Bi₂Te (space group #164), Fe_Bi (site 3 of 4), 1 of 24 replaced
functional: r²SCAN+rVV10
density of states N(E) averaged over approximately EF ± 0.4 eV: 0.447 states/eV per atom
spin polarization P close to the Fermi level: 2.58 %
net spin magnetisation per cell: 2.424 μ_B
largest local spin magnetic moment μ_spin: 3.045 μ_B

NbP (space group I41md), (110) surface, 7.1 Å film
functional: PBE
work function φ: 4.0 eV

TiHfN (space group #65)
functional: PET-OMAD-S (machine-learned potential)
atomic volume: 14 Å^3/atom

PtPd₃Te₄ (space group #164)
functional: SevenNet-0 (machine-learned potential)
atomic volume: 22 Å^3/atom

ordered NbAs₀.₅P₀.₅(0 1 0) surface (space group #44), 5.2 Å thick
functional: PBE
⟨dNN⟩: 2.517 Å
extent of the slab's atomic coordinates along the surface normal: 3.419 Å
minimum distance between any two atoms: 2.461 Å

Si₆C₅Ge (space group #1), As_Ge, 1 of 4 replaced
functional: r2SCAN
remark: doubtful: it includes the strain energy of another functional's geometry
substitutional energy: 0.0 eV

BiSbSeTe₂, 2D sheet
functional: r2SCAN
E_form: -0.2 eV atom⁻¹

TiMoN2 (space group P-6m2), (11-20) surface, 5.8 Å film
functional: PET-MAD-S 1.6 (machine-learned potential)
surface energy: 2.4 J/m²